Computed values

According to r²SCAN, one additional He atom incorporated in an amorphous WSi₂ matrix (in one cell, at the most stable site, with nearby atoms Si 2.50, Si 2.50, Si 2.58, Si 2.59, Si 2.61, Si 2.62, Si 2.62, W 2.94, W 2.95, W 3.32, W 3.32, W 3.52 Å away) (remark: a learned potential made the glass) has a He Bader charge of -0.09 e, an approximate partial volume of He of 4.1 Å³ and a maximum host-atom displacement (Si atom) of 0.21 Å.
At the r²SCAN level, He interstitial migration in dinickel silicide in Pnma, No. 62 (He surrounded by 3 Ni and 1 Si at the rate-determining saddle point for three-dimensional diffusion) shows a Bader charge on He of -0.12 e and a volume of the He atom's Bader basin of 3.5 Å³.
At the r2SCAN+rVV10 level, one He atom in silicon-rich hydrogenated amorphous silicon nitride (SiN:H) with 13% H (modelled as Si52N56H16) (at one cell's bottleneck, in a ring of 6 Si and 4 N atoms, centred 1.85 Å from the nearest atom of the undisturbed glass, closest contact He to N 2.12 Å, at the transition state) (remark: the glass is a bond-switching model) shows a He Bader charge of -0.05 e, a max. atomic displ. (host atoms) of 0.28 Å and an E_strain (glass) of 0.24 eV.
At the r²SCAN level, one additional He atom incorporated in an amorphous Ta₂N matrix (in one cell, at the most stable site, with nearby atoms Ta 1.98, N 2.37, Ta 2.50 Å away) (remark: a most stable site has a host atom moved to another place, and a lower one may have been missed; a learned potential made the glass) shows a He Bader charge of -0.08 e, an approximate partial volume of He of 8.4 Å³ and a maximum host-atom displacement (N atom) of 2.46 Å.